MACE-MPA-0 (machine-learned potential) predicts that Fe$_{4}$CoAl$_{2}$ in R$\bar{3}$m has a Voigt–Reuss–Hill shear modulus of 85.17 GPa, a VRH-averaged elastic modulus E of 215.1 GPa, a C$_{11}$ of 294.0 GPa, a C$_{12}$ of 105.3 GPa, a C$_{13}$ of 66.04 GPa and a C$_{33}$ of 299.1 GPa.
PET-OMat-S (machine-learned potential) gives Fe$_{5}$Mn$_{6}$Ge in Immm a Voigt–Reuss–Hill shear modulus of 81.14 GPa, a VRH-averaged elastic modulus E of 196.8 GPa, a Poisson's ratio (Voigt–Reuss–Hill average) of 0.213, a longitudinal sound velocity v$_{l}$ (polycrystalline) of 5.200 km/s, a transverse sound velocity v$_{t}$ of the polycrystalline aggregate of 3.140 km/s and a Debye temperature derived from elastic moduli of 458.4 K.
PET-OMat-S (machine-learned potential) gives Sr2BiI in P4/mmm (on the lattice of Ca2BiI) a Voigt–Reuss–Hill shear modulus of 18.32 GPa, a VRH-averaged elastic modulus E of 48.36 GPa, a C$_{11}$ of 60.35 GPa, a C$_{12}$ of 48.07 GPa, a C$_{13}$ of 13.70 GPa and a C$_{33}$ of 137.0 GPa.
EAM (force field) predicts that TaW$_{4}$Mo$_{5}$ in P4/mmm has a Voigt–Reuss–Hill shear modulus of 126.7 GPa, a VRH-averaged elastic modulus E of 330.3 GPa, a C$_{11}$ of 452.5 GPa, a C$_{12}$ of 194.6 GPa, a C$_{13}$ of 194.6 GPa and a C$_{33}$ of 448.2 GPa.
PET-OMat-S (machine-learned potential) gives Li$_{2}$SiSeO$_{6}$ in R3 a Voigt–Reuss–Hill shear modulus of 48.03 GPa, a VRH-averaged elastic modulus E of 123.2 GPa, a C$_{11}$ of 321.3 GPa, a C$_{12}$ of 102.3 GPa, a C$_{13}$ of 9.45 GPa and a C$_{33}$ of 112.2 GPa.
MACE-MPA-0 (machine-learned potential) predicts that Ti6Bi2P in P-62m has a Voigt–Reuss–Hill shear modulus of 56.73 GPa, a VRH-averaged elastic modulus E of 145.7 GPa, a C$_{11}$ of 211.8 GPa, a C$_{12}$ of 93.44 GPa, a C$_{13}$ of 83.80 GPa and a C$_{33}$ of 119.2 GPa.
EAM (force field) gives TaTi$_{5}$Pt$_{2}$ in P$\bar{4}$m2 a Voigt–Reuss–Hill shear modulus of 31.93 GPa, a VRH-averaged elastic modulus E of 89.08 GPa, a C$_{11}$ of 252.9 GPa, a C$_{12}$ of 86.76 GPa, a C$_{13}$ of 83.81 GPa and a C$_{33}$ of 255.3 GPa.
GGA-PBEsol predicts that GaAl$_{4}$BAs$_{6}$ in P3m1 has a Voigt–Reuss–Hill shear modulus of 42.03 GPa, a VRH-averaged elastic modulus E of 106.5 GPa, a C$_{11}$ of 133.6 GPa, a C$_{12}$ of 47.97 GPa and a C$_{13}$ of 40.52 GPa.
PET-MAD-S 1.6+D3(BJ) (machine-learned potential) gives Ga$_{4}$PAsBiSb in Pm a Voigt–Reuss–Hill shear modulus of 34.08 GPa, a VRH-averaged elastic modulus E of 85.29 GPa, a Poisson's ratio (Voigt–Reuss–Hill average) of 0.251, a longitudinal sound velocity v$_{l}$ (polycrystalline) of 4.182 km/s, a transverse sound velocity v$_{t}$ of the polycrystalline aggregate of 2.410 km/s and a Debye temperature derived from elastic moduli of 271.3 K.
PET-OMat-S (machine-learned potential) gives Be$_{2}$Zn$_{2}$STe$_{3}$ in R3m a Voigt–Reuss–Hill shear modulus of 31.49 GPa, a VRH-averaged elastic modulus E of 78.85 GPa, a C$_{11}$ of 97.63 GPa, a C$_{12}$ of 30.14 GPa, a C$_{13}$ of 26.73 GPa and a C$_{33}$ of 114.9 GPa.
PET-MAD-S 1.6 (machine-learned potential) gives Ba$_{2}$Ca$_{2}$SbBiSe in I4mm a Voigt–Reuss–Hill shear modulus of 21.60 GPa, a VRH-averaged elastic modulus E of 53.69 GPa, a C$_{11}$ of 88.05 GPa, a C$_{12}$ of 7.02 GPa, a C$_{13}$ of 10.52 GPa and a C$_{33}$ of 80.80 GPa.
PET-OMat-S (machine-learned potential) gives LuZrN$_{2}$ in P4/mmm a Voigt–Reuss–Hill shear modulus of 149.7 GPa, a VRH-averaged elastic modulus E of 361.9 GPa, a C$_{11}$ of 393.9 GPa, a C$_{12}$ of 133.2 GPa, a C$_{13}$ of 92.69 GPa and a C$_{33}$ of 438.7 GPa.
PET-MAD-S 1.6 (machine-learned potential) predicts that Ca$_{2}$PtPdPb$_{4}$ in Amm2 (remark: doubtful: it relaxed to a cell whose proportions differ from the given one's by over 8%) has a Voigt–Reuss–Hill shear modulus of 14.72 GPa, a VRH-averaged elastic modulus E of 40.60 GPa, a Poisson's ratio (Voigt–Reuss–Hill average) of 0.379, a longitudinal sound velocity v$_{l}$ (polycrystalline) of 2.761 km/s, a transverse sound velocity v$_{t}$ of the polycrystalline aggregate of 1.219 km/s and a Debye temperature derived from elastic moduli of 139.4 K.
PET-OMat-S (machine-learned potential) gives Cu$_{2}$CdSiS$_{4}$ in Aem2 a Voigt–Reuss–Hill shear modulus of 22.85 GPa, a VRH-averaged elastic modulus E of 60.68 GPa, a largest normal-mode wavenumber at the simulation cell's Brillouin-zone center of 505.9 cm^-1, a ΔE relative to the I$\bar{4}$2m configuration of 122.1 meV per atom, a Poisson's ratio (Voigt–Reuss–Hill average) of 0.328 and a longitudinal sound velocity v$_{l}$ (polycrystalline) of 4.662 km/s.
SevenNet-l3i5 (machine-learned potential) gives SrLa$_{2}$ZrO$_{6}$ in R$\bar{3}$ a Voigt–Reuss–Hill shear modulus of 49.25 GPa, a VRH-averaged elastic modulus E of 125.3 GPa, a C$_{11}$ of 188.1 GPa, a C$_{12}$ of 83.94 GPa, a C$_{13}$ of 40.57 GPa and a C$_{33}$ of 139.4 GPa.
SevenNet-0 (machine-learned potential) predicts that In$_{6}$AlPSb$_{6}$ in Imm2 has a Voigt–Reuss–Hill shear modulus of 12.66 GPa, a VRH-averaged elastic modulus E of 34.33 GPa, a Poisson's ratio (Voigt–Reuss–Hill average) of 0.356, an empirical-model Hv of 1.912 GPa, a longitudinal sound velocity v$_{l}$ (polycrystalline) of 3.307 km/s and a transverse sound velocity v$_{t}$ of the polycrystalline aggregate of 1.564 km/s.
GGA-PBEsol gives MgCdC$_{2}$O$_{6}$ in R$\bar{3}$ (in the MgFeC$_{2}$O$_{6}$ lattice) a Voigt–Reuss–Hill shear modulus of 59.45 GPa, a VRH-averaged elastic modulus E of 159.7 GPa, a C$_{11}$ of 322.2 GPa, a C$_{12}$ of 149.1 GPa and a C$_{13}$ of 129.4 GPa.
PET-OMat-S (machine-learned potential) gives Sc$_{5}$FeAg$_{4}$ in P4/mmm a Voigt–Reuss–Hill shear modulus of 32.81 GPa, a VRH-averaged elastic modulus E of 87.09 GPa, a C$_{11}$ of 120.5 GPa, a C$_{12}$ of 61.15 GPa, a C$_{13}$ of 71.11 GPa and a C$_{33}$ of 108.0 GPa.
PET-MAD-S 1.6 (machine-learned potential) predicts that K2SiH6 in Fm-3m has a Voigt–Reuss–Hill shear modulus of 11.25 GPa, a VRH-averaged elastic modulus E of 28.58 GPa, a C$_{11}$ of 33.05 GPa, a C$_{12}$ of 14.52 GPa, a C$_{44}$ of 12.81 GPa and a Poisson's ratio (Voigt–Reuss–Hill average) of 0.270.
PET-OMAD-S (machine-learned potential) predicts that Sn$_{3}$InN in Pm$\bar{3}$m has a Voigt–Reuss–Hill shear modulus of 3.45 GPa, a VRH-averaged elastic modulus E of 10.17 GPa, a C$_{11}$ of 66.78 GPa, a C$_{12}$ of 63.21 GPa, a C$_{44}$ of 5.35 GPa and a Poisson's ratio (Voigt–Reuss–Hill average) of 0.474.
In the lab, ZrAl3 (phase not stated) shows a Young's modulus of 196 GPa (phase of the measured sample not explicitly stated). SevenNet-0 (machine-learned potential) predicts that D022 ZrAl$_{3}$ has a Voigt–Reuss–Hill shear modulus of 37.40 GPa, a VRH-averaged elastic modulus E of 100.9 GPa, a C$_{11}$ of 158.4 GPa, a C$_{12}$ of 131.2 GPa, a C$_{13}$ of 70.38 GPa and a C$_{33}$ of 151.9 GPa.
SevenNet-l3i5 (machine-learned potential) gives sodalite-type Sr$_{4}$Al$_{6}$O$_{12}$S a Voigt–Reuss–Hill shear modulus of 31.72 GPa, a VRH-averaged elastic modulus E of 84.67 GPa, a C$_{11}$ of 116.5 GPa, a C$_{12}$ of 69.68 GPa, a C$_{44}$ of 38.89 GPa and a Poisson's ratio (Voigt–Reuss–Hill average) of 0.335.
SevenNet-l3i5 (machine-learned potential) predicts that La$_{2}$V$_{2}$C$_{3}$ in C2/m has a Voigt–Reuss–Hill shear modulus of 30.67 GPa, a VRH-averaged elastic modulus E of 83.93 GPa, a Poisson's ratio (Voigt–Reuss–Hill average) of 0.368, a longitudinal sound velocity v$_{l}$ (polycrystalline) of 4.920 km/s, a transverse sound velocity v$_{t}$ of the polycrystalline aggregate of 2.245 km/s and a Debye temperature derived from elastic moduli of 297.7 K.
MACE-MPA-0 (machine-learned potential) predicts that Nb$_{7}$Ge in I4/mmm has a Voigt–Reuss–Hill shear modulus of 31.79 GPa, a VRH-averaged elastic modulus E of 90.09 GPa, a C$_{11}$ of 233.4 GPa, a C$_{12}$ of 174.7 GPa, a C$_{13}$ of 149.6 GPa and a C$_{33}$ of 222.2 GPa.